First-principles data

Formula, System, Theory, Remark, "Adsorption energy for molecular (undissociated) adsorption, negative if favorable [eV]"
"amorphous MoO3, OH coverage 4.1 nm⁻² (native MoOx model)", "MoCl5 adsorbed on a full inhibitor layer of (dimethylamino)trimethylsilane (bound by SiMe3(NMe2) + H* → SiC3H9* + C2H7N; 2.7 per nm²), less one molecule per cell,, 1.46 nm² supercell", rev-vdW-DF2//r²SCAN+rVV10, not checked against measurements; one patch of a glass that a learned potential made, -1.03
"Ru (0001), bare", "H2O adsorbed on a full inhibitor layer of octylphosphonic acid (bound by OctPO3H2 → PC8H18O3* + ½ H2; 5.7 per nm²), 1.57 nm² supercell", optB88-vdW//r²SCAN+rVV10, r2SCAN+rVV10 missed its lab check on layers' densities and losses; includes a rearrangement of the surface, -0.97
wurtzite CoO(0001) with 5.7 bridging OH per nm² (a model of native cobalt oxide), "MoCl5 adsorbed on a full inhibitor layer of butylphosphonic acid (bound by BuPO3H2 → PC4H10O3* + H*; 2.8 per nm²), 1.40 nm² supercell", rev-vdW-DF2//r²SCAN+rVV10, not checked against measurements; this method nearly closes the oxide's gap, -1.64
"amorphous HfO2 with an OH density of 6.7 nm⁻², functionalized through Mo(cht)(CO)3 → Mo(cht)(CO)2* + CO, cht = cycloheptatriene", "H2 adsorbed, 1.19 nm² supercell", optB88-vdW//r²SCAN+rVV10, not checked against measurements; one patch of a glass that a learned potential made; the precursor's own reaction is doubtful; the reference surface relaxed to a lower form, -0.13
bare Cu(111), "H2 adsorbed on a full inhibitor layer of butyl(dimethylamino)dimethylsilane (bound by SiMe2(nBu)(NMe2) → SiC8H20N* + ½ H2; 1.3 per nm²), 1.48 nm² cell", rev-vdW-DF2//r²SCAN+rVV10, r2SCAN+rVV10 missed its lab check on layers' densities and losses, -0.09
amorphous Si3N4 surface with 4.3 NH2 nm⁻² and 4.3 NH nm⁻², "Mo(CO)6 adsorbed on a full inhibitor layer of octylphosphonic acid (bound by OctPO3H2 + NH2* → PC8H18O3* + NH3; 4.3 per nm²), less one molecule per cell,, 1.16 nm² supercell", optB88-vdW//r²SCAN+rVV10, not checked against measurements; one patch of a glass that a learned potential made; the reference layer relaxed to a lower form; the slab has a lower form, -0.66
(101) surface of α-cristobalite SiO2 at a coverage of 4.9 NH2 nm⁻², "methoxo(methyl)bis(methylcyclopentadienyl)hafnium adsorbed, 1.63 nm² supercell", r²SCAN+rVV10, "not checked against measurements; the slab has a lower form; the surface is metastable, as it has a lower form", -0.96
"W (110), bare", "tetrakis(dimethylamido)hafnium adsorbed on a full inhibitor layer of (dimethylamino)dimethyl(octyl)silane (bound by SiMe2(nOct)(NMe2) → SiC11H26N* + CH3*; 1.3 per nm²), 1.48 nm² supercell", rev-vdW-DF2//r²SCAN+rVV10, not checked against measurements; its electronic state is in doubt, -0.69
pristine TiN(100), "(ethylcyclopentadienyl)(pyrrolyl)ruthenium adsorbed on a full inhibitor layer of butanethiol (bound by BuSH → C4H9S* + ½ H2; 5.6 per nm²), less one molecule per cell,, 1.78 nm² supercell", rev-vdW-DF2//r²SCAN+rVV10, not checked against measurements; the reference layer relaxed to a lower form, -0.48
a-Al2O3 with an OH site density of 7.2 sites/nm², "MoCl5 adsorbed on a full inhibitor layer of butyltrihydroxysilane (bound by Si(nBu)(OH)3 + OH* → SiC4H11O3* + H2O; 3.6 per nm²), 1.11 nm² supercell", rev-vdW-DF2//r²SCAN+rVV10, not checked against measurements; one patch of a glass that a learned potential made; the slab has a lower form, -0.43
pristine NiAl(110), "bis(ethylcyclopentadienyl)ruthenium adsorbed on a full inhibitor layer of butanethiol (bound by BuSH → C4H9S* + ½ H2; 6.5 per nm²), less one molecule per cell,, 0.92 nm² supercell", r²SCAN+rVV10, not checked against measurements; the reference layer relaxed to a lower form, -0.76
"Mo (110), bare", "MoCl5 adsorbed on a full inhibitor layer of iodoethane (bound by EtI → C2H5* + I*; 2.6 per nm²), less one molecule per cell,, 1.54 nm² supercell", r²SCAN+rVV10, "not checked against measurements; the inhibitors move aside, over an unknown barrier", -5.13
"AlN(0001), with NH2 on three in four of the top Al atoms and NH3 on the rest, carrying the product of RuCpEt(CO)2 → Ru(C5H5)Et(CO)* + CO", "H2 adsorbed, 1.00 nm² supercell", optB88-vdW//r²SCAN+rVV10, not checked against measurements; the polar slab has an unscreened field; the precursor's own reaction is doubtful, -0.13
"Co (0001), bare", "H2O adsorbed on a full inhibitor layer of (dimethylamino)trimethylsilane (bound by SiMe3(NMe2) → SiC5H14N* + ½ H2; 2.0 per nm²), 1.47 nm² supercell", rev-vdW-DF2//r²SCAN+rVV10, r2SCAN+rVV10 missed its lab check on layers' densities and losses, -0.40
non-crystalline TiO2 (OH coverage 4.1 nm⁻²) carrying the adduct of O-H* + Mo(cht)(CO)3 → O-Mo(CO)3(cht·H)*, "H2 adsorbed, 1.46 nm² supercell", optB88-vdW//r²SCAN+rVV10, not checked against measurements; one patch of a glass that a learned potential made, -0.12
"bare TaN(100), cubic phase, distorted", "butanal adsorbed, 1.54 nm² supercell", optB88-vdW//r²SCAN+rVV10, not checked against measurements; a bond of the adsorbed molecule is much longer than in the gas; its electronic state is in doubt; the ideal slab's distortion is peculiar to this cell, -2.60